First-principles data

Compound	Space group	System	Theory	Remark	Result	experiment
Fe7Co	Im-3m	neutral Co vacancy, 32-atom cell	WC	-	DOS near EF (about ±0.4 eV) 0.852 states/eV per atom; electron spin polarization in an energy window around EF 16.68 %; total spin moment ms of the cell 69.14 μ_B; maximum atom-resolved spin moment 2.431 μ_B	-
ordered Mg₀.₂Zn₀.₈O	Imm2	iron at the zinc position (site 1 of 2), 12.5% Fe	PBEsol	-	lattice parameter a 3.241 Å; b 16.16 Å; c 4.528 Å; average of the 4 shortest interatomic distances from the doping site 1.951 Å; ΔV_atom/V_atom 0.522 %	-
MoFePt₂	P4/mmm	(110)-oriented surface, 5.7 Å film	PBEsol	-	work function 4.97 eV	-
In₂SbBi	P2₁/m	-	SevenNet-l3i5 (machine-learned potential)	-	E_form -0.02 eV/atom	-
Ga₂BP₃	Cc	sulfur at the phosphorus position (site 2 of 3), 1 in 18	optB88-vdW	doubtful: it includes the strain energy of another functional's geometry	substitutional energy 0.42 eV	-
Al3GaAs4	P-43m	-	RPBE	-	computed widest gap in the density of states around EF 1.348 eV; computed occupied-unoccupied gap 1.348 eV	Ga0.25Al0.75As (alloy, F-43m): band gap 2.0 eV (300 K, indirect, Schottky barrier photoresponse)
insoluble anhydrite (calcium sulphate)	-	yttrium at the calcium position, 1 in 8	HSE06	-	computed widest gap in the density of states around EF 6.958 eV; computed occupied-unoccupied gap 1.012 eV; total spin moment ms of the cell 1 μ_B; maximum atom-resolved spin moment 0.394 μ_B	-
ordered Sn₀.₇₅Si₀.₂₅S₂	C2/m	-	MACE-MPA-0+D3(BJ) (machine-learned potential)	without LO-TO splitting	highest-frequency Γ mode without LO–TO splitting 379 cm-1	-
Si3C5	P-43m	-	r2SCAN0	-	computed widest gap in the density of states around EF 3.236 eV; computed occupied-unoccupied gap 3.236 eV	-
LiCrSSe	R3m	neutral sulfur on the selenium site, 28-atom cell	WC	-	total spin moment ms of the cell 21 μ_B; maximum atom-resolved spin moment 2.779 μ_B	-
GaAl₂As₃	P3m1	-	r2SCAN	-	lattice parameter a 4.014 Å; c 9.817 Å	-
FeNiB₂	Pmn2₁	-	PBE	doubtful	DOS near EF (about ±0.2 eV) 0.365 states/eV per atom	-
TaGa₂Al	I4̄m2	-	PET-OMat-S (machine-learned potential)	-	E_form -0.24 eV/atom	-
In2GaAs3	I-4m2	-	PBE	-	computed electronic band gap 0.00 eV	-
AgCuS (copper silver sulfide)	Pnma	(010)-oriented surface, 5.9 Å film	PBEsol	-	E_surf 0.36 J m-2	-
Zr₈C₃N₅	Cm	oxygen at the nitrogen position (site 2 of 5), 20% O	r2SCAN	-	DOS near EF (about ±0.4 eV) 0.260 states/eV per atom	-
TaW3Mo2	Cm	Zr substituting for Ta, 25% Zr	PBEsol	doubtful: the average over energy may be far from the value at the Fermi level itself, and can even change the other way	DOS near EF (about ±0.4 eV) 0.450 states/eV per atom	-
Fe₂PtNi	C2/m	(010)-oriented surface, 8.0 Å film	PBE	-	computed electronic band gap 0.00 eV	-
HfGeTi₂O₈	P3	nitrogen at the oxygen position (next to 1 Hf and 1 Ti), 4.17% N	r2SCAN	-	total spin moment ms of the cell 1 μ_B	-
SnGeSi	P3m1	thallium at the tin position (next to 4 Ge), 1 in 8	rSCAN	doubtful: it includes the strain energy of another functional's geometry	substitutional energy 0.84 eV	-
AuHO₂	Pmn2₁	two-dimensional crystal, 2 layers	HSE06@PBE	-	computed minimum direct energy gap 3.302 eV	-
zincblende aluminium arsenide	F4̄3m	(110)-oriented surface, 10.0 Å film	r2SCAN	doubtful: it includes the strain energy of another functional's geometry	E_surf 0.87 J m-2	-
GaAlS3	Cc	(010) surface, 6.4 Å film	PBEsol	-	IP 6.02 eV	-
GaAlN2	R3m	(11-20) surface, 9.4 Å film	PBE	doubtful: it includes the strain energy of another functional's geometry	E_surf 2.06 J m-2	-
ordered Al₀.₅In₀.₅N	R3m	(112̄0)-oriented surface, 8.2 Å film	HSE06@PBE	-	computed minimum direct energy gap 1.963 eV	Al0.5In0.5N (alloy, wurtzite, P63mc): optical gap 2.56 eV (film, sputtered on sapphire, degenerate n-type 10^20-10^21 cm-3, Burstein-Moss shifted)
NbMo₂S₃Se₃	P3m1	-	PBE+D3(BJ)	-	lattice parameter a 3.267 Å; c 18.17 Å	-
MgCdZnTe₃	P3m1	(112̄0)-oriented surface, 4.5 Å film	PBEsol+D3	-	IP 5.62 eV	-
spinel ZnNi₂O₄	-	-	r2SCAN	doubtful: it includes the strain energy of another functional's geometry	E_form -1.26 eV/atom	-
CSi₂	C2/m	(010)-oriented surface, 4.8 Å film	PBE	-	work function 4.64 eV	-
norsethite BaMgC₂O₆	R3̄m	(112̄0)-oriented surface, 5.0 Å film	PBEsol	-	conduction band minimum below the vacuum level 2.46 eV	-
PdNiGe	Amm2	(010)-oriented surface, 11.1 Å film	PBE	-	DOS near EF (about ±0.2 eV) 0.400 states/eV per atom	-
ordered TiTa₀.₅Nb₀.₅C₂	R3m	neutral niobium on the titanium site (site 2 of 2), 32-atom cell	PBEsol	-	DOS near EF (about ±0.4 eV) 0.305 states/eV per atom	-